| crystal | case | theory | remark | ΔE_TS relative to the clean surface (gas-phase reference for both) [eV] |
|---|---|---|---|---|
| breakdown of Mo(PF3)6* into Mo(PF3)5* and PF3* on an Mo(110) surface carrying a preadsorbed H layer of 4.6 atoms per nm² | in-plane cell area 1.75 nm² | r²SCAN+rVV10//rev-vdW-DF2 | the same calculation in rev-vdW-DF2 missed its lab check on clean surfaces' barriers; only an estimate, as no saddle converged; it binds differently on the clean surface; the clean surface's value is doubtful | -1.08 |